Computed values

* LiMn(SO4)(OH) in P21/c: r2SCAN+U elastic constant (C11) 66.9 GPa, elastic constant (C12) 32.2 GPa, elastic constant (C13) 35.4 GPa, elastic constant (C22) 108 GPa, elastic constant (C23) 48.6 GPa, elastic constant (C33) 97.3 GPa
* CaMg$_{4}$Zn$_{2}$ in Cmmm: r²SCAN elastic constant (C11) 45.8 GPa, elastic constant (C12) 34.8 GPa, elastic constant (C13) 40.6 GPa, elastic constant (C22) 65.3 GPa, elastic constant (C23) 35.2 GPa, elastic constant (C33) 49.7 GPa
* Cu2RhIn in P4/mmm: r²SCAN elastic constant (C11) 226 GPa, elastic constant (C12) 150 GPa, elastic constant (C13) 121 GPa, elastic constant (C33) 208 GPa, elastic constant (C44) 83.4 GPa, elastic constant (C66) 106 GPa
* Ca$_{2}$Zn$_{3}$Ga in Cm: r²SCAN elastic constant (C46) 7.2 GPa
* Ru$_{2}$CrAl in P4/mmm: r²SCAN elastic constant (C11) 410 GPa, elastic constant (C12) 148 GPa, elastic constant (C13) 152 GPa, elastic constant (C33) 389 GPa, elastic constant (C44) 161 GPa, elastic constant (C66) 151 GPa
* ZrNbGe in I4/mmm: r²SCAN elastic constant (C11) 200 GPa, elastic constant (C12) 165 GPa, elastic constant (C13) 84.0 GPa, elastic constant (C33) 305 GPa, elastic constant (C44) 81.5 GPa, elastic constant (C66) 137 GPa
* Mo2GaC in R3m: r²SCAN elastic constant (C11) 345 GPa, elastic constant (C12) 106 GPa, elastic constant (C13) 162 GPa, elastic constant (C33) 349 GPa, elastic constant (C44) 143 GPa, elastic constant (C14) -14.2 GPa
* AgNi$_{2}$TeO$_{6}$ in P1: r2SCAN+U elastic constant (C45) 0.1 GPa, elastic constant (C46) 4.2 GPa, elastic constant (C56) -7.3 GPa
* Y$_{6}$As$_{2}$Te$_{3}$S in C2/m: r2SCAN+rVV10 elastic constant (C46) -10.4 GPa
* Cs$_{3}$Nb$_{2}$I$_{9}$ in P6$_{3}$/mmc: r2SCAN+rVV10 elastic constant (C11) 27.0 GPa, elastic constant (C12) 10.2 GPa, elastic constant (C13) 7.0 GPa, elastic constant (C33) 28.9 GPa, elastic constant (C44) 6.3 GPa
* RbGeI3 in P212121: r2SCAN+rVV10 elastic constant (C44) 9.6 GPa, elastic constant (C55) 11.5 GPa, elastic constant (C66) 14.8 GPa
* Ba$_{3}$Ti$_{2}$O$_{7}$ in Fmm2: r²SCAN elastic constant (C11) 219 GPa, elastic constant (C12) 76.0 GPa, elastic constant (C13) 9.5 GPa, elastic constant (C22) 204 GPa, elastic constant (C23) 74.1 GPa, elastic constant (C33) 186 GPa